formula & symmetry & case & functional & result \\
\hline
fluorite-type nickel disilicide & - & under uniaxial strain of -1.5% in the [110] direction & r2SCAN & density of states within about 0.2 eV of the Fermi level 0.277 states/eV per atom; mean Fermi velocity 6.689 10⁵ m/s \\
V3Sb2 & R-3m & - & r2SCAN+rVV10 & density of states within about 0.2 eV of the Fermi level 0.799 states/eV per atom \\
MoRu & P4/mmm & - & PBEsol & density of states within about 0.2 eV of the Fermi level 1.082 states/eV per atom; mean Fermi velocity 5.893 10⁵ m/s \\
CoNiAl & P3m1 & - & WC & density of states within about 0.2 eV of the Fermi level 1.067 states/eV per atom; mean Fermi velocity 2.121 10⁵ m/s; spin polarisation near the Fermi level -34.40 %; largest spin moment on one atom 1.068 μB \\
HgSbSe2 & R-3m, #166 & - & PBE & density of states within about 0.2 eV of the Fermi level 0.514 states/eV per atom; mean Fermi velocity 6.711 10⁵ m/s \\
Pt2PdNiGe4 & Pm & at 6 GPa & PBE & density of states within about 0.2 eV of the Fermi level 0.292 states/eV per atom \\
HfVS4 & - & sheet & PBEsol & density of states within about 0.2 eV of the Fermi level 0.466 states/eV per atom; spin polarisation near the Fermi level 77.49 %; largest spin moment on one atom 0.976 μB \\
TiNiGe2 & Pmn2_1, #31 & under uniaxial strain of -2.25% in the [100] direction & PBEsol & density of states within about 0.2 eV of the Fermi level 0.436 states/eV per atom; energy relative to the unstrained cell 3.712 meV/atom; uniaxial stress, positive in tension -3.437 GPa \\
TiVO4 & Cmmm, #65 & cell parameters taken from TiNbO4 & MS2 & density of states within about 0.2 eV of the Fermi level 0.229 states/eV per atom; spin polarisation near the Fermi level 100 %; largest spin moment on one atom 1.100 μB \\
Mg3B5C & Amm2, #38 & biaxially strained by +2.4% in the (010) plane, cell otherwise fixed & PBE & density of states within about 0.2 eV of the Fermi level 0.161 states/eV per atom; energy relative to the unstrained cell 12.24 meV/atom; mean in-plane stress, positive in tension 8.852 GPa \\
PbRuO3 & Pm-3m, #221 & - & LDA & density of states within about 0.2 eV of the Fermi level 0.726 states/eV per atom; spin polarisation near the Fermi level 2.84 %; largest spin moment on one atom 0.844 μB \\
TiSSe & - & sheet & PBE & density of states within about 0.2 eV of the Fermi level 0.262 states/eV per atom \\